- TaMoAs2 [Imm2], +2% biaxial strain in the (100) plane: DFT (LDA) calculated band gap 0.00 eV
- Ba₂La₂O₂S₃ [C2/m], in the unit cell of Sr₂La₂O₂S₃: DFT-HSE06 calculated band gap 3.21 eV